Computed values

PBEsol gives the (110) surface of CoPt5Ni4 [P4/mmm] (3.8 Å film) a total magnetic moment per atom of 0.7 μ_B/atom.
r²SCAN+rVV10 gives Pb substituting for Se (site 1 of 2) in epsilon-InSe [P-6m2] (25% Pb) a calculated HOMO-LUMO gap of 0.000 eV.
r²SCAN gives the (100) facet of In4PAs3 [#31] (10.7 Å film) an E_vac − E_VBM of 5.1 eV.
r²SCAN predicts that Cd2SSe [#59] has a formation enthalpy of -0.7 eV per atom.
sX-LDA gives Cd2OSe [#122] a calculated maximum gap around the Fermi energy of 0.579 eV and a calculated HOMO-LUMO gap of 0.579 eV.
HSE06 gives a neutral missing gallium atom (V_Ga) (site 2 of 3) in Ga3BN2As2 [#8] (32-atom cell, from the pure elements) (remark: doubtful: it includes the strain energy of another functional's geometry) an energy of formation of 3.2 eV.
r²SCAN gives a film, in (010) orientation, of MnCr2TaO8 (about 10 Å thick (on the ordered crystal's own axes), with Se for the outermost O) a total magnetic moment per atom of 0.7 μ_B/atom.
r²SCAN gives the (001) facet of LuVO3 perovskite (7.7 Å film) an E_vac − EF of 3.6 eV.
r²SCAN predicts that PbSnTe2 [#166] has a formation enthalpy of -0.4 eV per atom.
EV93 gives a lead dopant on a gallium site (Pb_Ga) in Co3GaAl3 [#166] (1 in 4) an electronic DOS in a window of about ±0.4 eV centered on the Fermi energy of 0.502 states/eV per atom, a spin polarization ratio near the Fermi energy of 11.16 %, a net spin magnetisation per cell of 3.549 μB and a largest local magnetic moment (spin contribution) of 0.411 μB.
r²SCAN gives the (100) surface of In2Te [Cmcm] (6.5 Å film) an E_vac − EF of 4.2 eV.
r²SCAN gives a neutral missing strontium atom (Va_Sr) in SrAlVO5 [#15] (32-atom cell) a calculated maximum gap around the Fermi energy of 2.064 eV and a calculated HOMO-LUMO gap of 0.000 eV.
r²SCAN gives the (11-20) facet of Ba2N [#166] (5.9 Å film) an electronic DOS in a window of about ±0.2 eV centered on the Fermi energy of 0.593 states/eV per atom.
r²SCAN predicts that CdZn2SeTe2 [#8] has a lattice parameter a of 14.33 Å, a cell length b of 4.304 Å and a cell length c of 6.111 Å.
HISS gives the (101) surface of SrRh2As2 [I4/mmm] (7.6 Å film) (remark: doubtful: it includes the strain energy of another functional's geometry) a surface energy of 0.7 J/m².
HSE06+D3(BJ) predicts that a tellurium dopant on an iodine site (Te_I) (site 3 of 4) in HgI2Cl [#1] (1 in 16) (remark: doubtful: it includes the strain energy of another functional's geometry) has a substitution energy of 1.6 eV.
r²SCAN gives a chlorine dopant on an antimony site (Cl_Sb) in zinc-blende AlSb (1 in 16) a substitution energy of 1.8 eV.
LDA predicts that a nitrogen dopant on an oxygen site (N_O) (4-fold site) in Ti3O4 [#139] (1 in 20) has an electronic DOS in a window of about ±0.4 eV centered on the Fermi energy of 0.346 states/eV per atom.
r²SCAN+SOC gives a niobium dopant on an aluminum site (Nb_Al) (site 2 of 3) in MoAl5 [#182] (1 in 40) a substitution energy of 0.7 eV.
HISS predicts that the (010) facet of Sc2V2O7 [#12] (13.3 Å film) (remark: doubtful) has an E_vac − E_CBM of 2.2 eV.
r²SCAN predicts that Zr2MoB6 [P6/mmm] has a formation enthalpy of -0.8 eV per atom.
PBEsol gives the (001) facet of NaMoF6 [#225] (8.3 Å film) an electronic DOS in a window of about ±0.2 eV centered on the Fermi energy of 0.941 states/eV per atom, a spin polarization ratio near the Fermi energy of 99.96 % and a largest local magnetic moment (spin contribution) of 0.815 μB.
r²SCAN predicts that an arsenic dopant on a tantalum site (As_Ta) in cubic TaC (1 in 27) has a substitution energy of 5.2 eV.
HSE06 predicts that the (110) facet of AgBO2 [#122] (4.9 Å film) has an E_vac − E_CBM of 3.0 eV.
r²SCAN gives a neutral As vacancy (site 6 of 8) in In3AlAs4 [R3m] (48-atom cell) a mean outward NN displacement Δr around the defect of -0.355 Å and a maximum host-atom displacement of 0.375 Å.
r²SCAN predicts that the (110) facet of MgTiTa [#129] (9.2 Å film) has an electronic DOS in a window of about ±0.2 eV centered on the Fermi energy of 1.038 states/eV per atom.
PBEsol predicts that the (100) facet of FeNi6 [#139] (4.9 Å film) has a total magnetic moment per atom of 1.0 μ_B/atom.
HSE06 gives the (100) surface of Nb8Sn [I4/mmm] (9.8 Å film) an E_vac − EF of 3.8 eV.
r²SCAN predicts that the (100) facet of Mg5Zn4 [#139] (4.4 Å film) has an average nearest-neighbor distance ⟨dNN⟩ of 2.724 Å, a vertical distance between the film's topmost and bottommost nuclei of 3.234 Å and a minimum atomic pair distance r_min of 2.573 Å.
TM predicts that the (110) facet of Hf5NbFe4 [#123] (8.8 Å film) (remark: doubtful: it includes the strain energy of another functional's geometry) has a surface energy of 2.7 J/m².
optB86b-vdW predicts that a neutral K vacancy in K2LaRuO6 [Fm-3m] (30-atom cell, from the pure elements) (remark: doubtful: it includes the strain energy of another functional's geometry) has an energy of formation of 4.1 eV.
PBEsol predicts that a ruthenium dopant on a rhodium site (Ru_Rh) in RhPtGe2 [#31] (1 in 8) has a substitution energy of 0.7 eV.